First-principles data

formula & symmetry & method & states at the Fermi level [per eV per atom] \\
\hline
Ti6IrSn2 & P-62m & r2SCAN & 0.48 \\
tetragonal ZnGa$_{4}$ & P$\bar{4}$2$_{1}$c & r2SCAN & 0.35 \\
Sr2PdAuGa4 & Amm2 & r2SCAN & 0.39 \\
monoclinic AgGaSn & Cm & r2SCAN & 0.33 \\
orthorhombic Sc$_{2}$MnNiGa$_{4}$ & Amm2 & r2SCAN & 0.31 \\
trigonal Ti$_{2}$Ta$_{6}$W & P$\bar{3}$m1 & r2SCAN & 1.16 \\
Sc5As2Te2 & Cmce & r2SCAN & 0.48 \\
orthorhombic MnNbTe$_{2}$ & Cmce & r2SCAN+rVV10 & 0.25 \\
tetragonal Sc$_{3}$MoRu$_{4}$ & P4/mmm & r2SCAN & 0.41 \\
rhombohedral Sb$_{16}$Se$_{3}$ & R$\bar{3}$m & r2SCAN+rVV10 & 0.10 \\
Ca3Au3Sn2 & Cmcm & r2SCAN & 0.55 \\
hexagonal Sc$_{3}$Mg$_{3}$Pd$_{2}$ & P$\bar{6}$2m & r2SCAN & 0.63 \\
orthorhombic Ba$_{4}$ZnAl$_{3}$ & Pmm2 & r2SCAN & 0.77 \\
orthorhombic Sr$_{2}$Au$_{2}$Al & Fdd2 & r2SCAN & 0.67 \\
Rb2Te4U & #139 & r2SCAN+rVV10 & 0.24 \\
orthorhombic Ca$_{2}$Pd$_{4}$Sb$_{3}$ & Cmce & r2SCAN & 0.32 \\
CaPtZn & P63/mmc & r2SCAN & 0.36 \\
monoclinic Ca$_{2}$RhBi$_{2}$ & C2/m & r2SCAN+rVV10 & 0.58 \\
tetragonal La$_{2}$Rh$_{4}$CuP$_{3}$ & P$\bar{4}$m2 & r2SCAN & 0.42 \\
fcc protactinium & - & r2SCAN & 1.51 \\
tetragonal TaRhAuZn & P4mm & r2SCAN & 0.41 \\
monoclinic Ba$_{2}$Ag$_{3}$Sb$_{5}$ & C2/c & r2SCAN+rVV10 & 0.37 \\
rhombohedral ZrTaC$_{2}$ & R$\bar{3}$m & r2SCAN & 0.27 \\
V5Cr4Fe & P4/mmm & r2SCAN & 0.71 \\
monoclinic Y$_{2}$ScMg$_{8}$ & C2/m & r2SCAN & 0.55 \\
hexagonal CoNi$_{5}$ & P$\bar{6}$m2 & r2SCAN & 1.21 \\
monoclinic Pt$_{2}$CuSi$_{4}$ & Cc & r2SCAN & 0.23 \\
hexagonal carbon & P6$_{3}$/mmc & r2SCAN+rVV10 & 0.013 \\
NaZn13 & Fm-3c & r2SCAN & 0.11 \\
Zr3Sn & Cmcm & r2SCAN & 0.69 \\
orthorhombic Sc$_{4}$MgAg$_{3}$ & Pmmm & r2SCAN & 0.79 \\
monoclinic Mn$_{3}$O$_{5}$F & C2/m & r2SCAN+U & 0.14 \\